With DFT (LDA), we obtain for the Al_Ga defect (6-fold site) in orthorhombic BaIr2Ga3 (Cmcm, #63) (1-in-12 replacement) a density of states within about 0.4 eV of the Fermi level of 0.433 states/eV per atom. With DFT (PBEsol), we obtain for monoclinic MgAg3 (C2/m, #12) a density of states within about 0.4 eV of the Fermi level of 0.256 states/eV per atom. With HSE03, we obtain for tetragonal Sc4MoAl3 (I4/mmm, #139) (remark: doubtful: the average over energy may be far from the value at the Fermi level itself, and can even change the other way) a density of states within about 0.4 eV of the Fermi level of 0.443 states/eV per atom. Calculations on a neutral Mo vacancy in V6MoFe (Pm-3) (32-atom cell) with hybrid DFT (HSE06) yield a density of states within about 0.4 eV of the Fermi level of 0.757 states/eV per atom.